Calculated properties

Compound	System	Method	Remark	Result
AlF3(0001) (R-3c) covered by PtTe(0001) (R-3m)	-	r2SCAN+rVV10 with HSE06 band edges	this method failed a lab check: a barrier's change between two metals on one substrate	electron Schottky barrier 1.28 eV; hole Schottky barrier 9.47 eV
InAs/InAs1−xPx (x = 0.3125), strained to InAs0.9375P0.0625 (001)	-	HSE06 with spin–orbit coupling	-	CBO (InAs0.6875P0.3125 − InAs) 0.137 eV; VBO (InAs − InAs0.6875P0.3125) 0.088 eV; calculated energy gap of InAs 0.306 eV; calculated energy gap of InAs0.6875P0.3125 0.531 eV
VPd2 deposited on Si(110)	-	DFT-r2SCAN	-	specific interface energy γi -0.82 J/m^2
P21/m NbSe3(001) on Fd-3m ZnAl2S4(110)	-	r2SCAN+rVV10	-	minimum distance across the interface d_min 2.59 Å; interfacial dipole -0.41 eV
Ti2N on β-Ga2O3(-201)	-	DFT-r2SCAN	-	specific interface energy γi -2.56 J/m^2
I4/mcm Zr2Si(101) on Cmc21 Ge2ON2(110)	-	r2SCAN+rVV10 with HSE06 band edges	this method failed a lab check: a barrier's change between two metals on one substrate	electron Schottky barrier 1.42 eV; hole Schottky barrier 3.04 eV
a-Ta2Ti2O9–GaSb interface	-	dielectric-dependent PBE0	a learned potential made the glass; this method failed its lab check	calculated band gap of the dielectric 5.151 eV
amorphous SiO2/predominantly crystalline HfO2 with an oxide layer of 50% niobium and 50% titanium	-	DFT-r2SCAN	a learned potential made the glass	ΔVth -0.101 V; increase in stack thickness 2.901 Å; energy difference ΔE per cation relative to the parent oxide crystal 0.075 eV
LaZn5(10-10) (P6/mmm) on a SrBi2Ta2O9(110) (Cmc21) substrate	-	r2SCAN+rVV10	-	minimum distance across the interface d_min 2.01 Å; interfacial dipole 0.89 eV
Se_Si at the NiSi(101)/Si(111) interface	1.95 x 10^14 cm^-2	DFT-r2SCAN	an idealized interface; this method failed its lab check	interfacial segregation energy (Si bulk reference) -2.61 eV; interfacial segregation energy relative to bulk NiSi -2.41 eV; site energy inside NiSi with respect to that inside Si -0.19 eV; n-type SBH modulation by the interfacial dopant, relative to the undoped contact -0.13 eV
Fd-3m TiW(100) [bcc (100)] on P-31m CdAs2O6(10-12)	-	r2SCAN+rVV10	-	minimum distance across the interface d_min 1.80 Å; interfacial dipole -1.11 eV
interstitial copper atom at the interface of In0.25Ga0.75As grown on (001)-oriented GaAs	1.56 x 10^14 cm^-2	DFT-HSE06	-	energy of an interstitial in bulk GaAs relative to the main interface site 0.13 eV; energy of an interstitial at the interface relative to the main interface site 0.00 eV; energy of an interstitial in bulk In0.25Ga0.75As relative to the main interface site -0.11 eV
PaIr3(100) (Pm-3m) on an Al2O3(100) (C2/m) substrate	-	r2SCAN+rVV10	-	minimum distance across the interface d_min 2.42 Å; interfacial dipole 1.39 eV
BN(110) (F-43m) covered by AlInAs2(100) (P-4m2) [zincblende (110)]	-	r2SCAN+rVV10 with HSE06 band edges	-	VBO (AlInAs2 − BN) 2.73 eV; CBO (AlInAs2 − BN) -1.66 eV
TaS2/monolayer GeS junction	-	r2SCAN+rVV10 with HSE06 band edges	this method failed a lab check: a barrier's change between two contacts, against spectra	electron Schottky barrier 2.178 eV; hole Schottky barrier 0.221 eV
Co3Ta on an a-SiO2 substrate	-	DFT-r2SCAN	a learned potential made the glass	Φm,eff 4.096 eV; work function of the metal surface exposed by separating the interface 4.256 eV; W_sep (unrelaxed) 1.171 J/m^2